FeGa3 in P42/mnm by r²SCAN → calculated E_gap 0.54 eV
(11-20)-oriented Mn6CN2 surface in P-31m, 9.4-Å-thick slab by optPBE-vdW (remark: doubtful: it includes the strain energy of another functional's geometry) → surface energy 2.40 J m-2
RbKTlFeO4 in I-4 by PBEsol0 (remark: not the ground state; doubtful: it includes the strain energy of another functional's geometry) → formation energy referenced to the I-4 phases of K2TlFeO4 and Rb2TlFeO4 8.913 meV/atom
ordered HgS0.5Se0.5 in I-42d, neutral mercury self-interstitial, 32-atom simulation cell, with respect to the elemental phases by PBEsol → defect formation energy 1.71 eV
Zr2IClBr4 in Amm2 by SevenNet-0 (machine-learned potential) (remark: doubtful: it includes the strain energy of another functional's geometry) → formation energy referenced to the Cmcm phases of ZrIBr2 and ZrClBr2 3.035 meV/atom
CoCu2Al4 in R-3m by PBEsol → electronic DOS in a window of about ±0.2 eV centered on the Fermi energy 0.459 states/eV per atom, spin polarization near the Fermi level -12.01 %, Voigt–Reuss–Hill shear modulus 61.20 GPa, polycrystalline Young's modulus (Hill) 157.7 GPa, elastic stiffness coefficient c11 189.7 GPa, elastic stiffness coefficient c12 90.66 GPa
Ca4Cu3Al in Pmm2 by HSE06 → electronic DOS in a window of about ±0.4 eV centered on the Fermi energy 0.541 states/eV per atom
YGe2NbO6 in Amm2 by r²SCAN → E_f -2.37 eV/atom
Rb4SeTe in R-3m, neutral Rb vacancy (4-fold site), 24-atom cell by HLE16 → total magnetic moment per cell 1.001 Bohr magnetons, largest local magnetic moment (spin contribution) 0.144 Bohr magnetons
GaInAs2 in Pmc21 by GW (G0W0@r2SCAN) → calculated E_gap 0.76 eV; vs experiment: Ga0.5In0.5As (alloy, F-43m): band gap = 0.72 eV (polycrystal, 300 K, direct, n = 5e16 to 2.5e18 cm-3, photoconductivity)
BaGa2Ge2 in P-3m1, (11-20) surface, 10.8 Å film by PBEsol → surface energy 0.56 J m-2
BaRu2O6 in Pbam, (100) surface, 9.0 Å film by PBEsol → surface energy 0.86 J m-2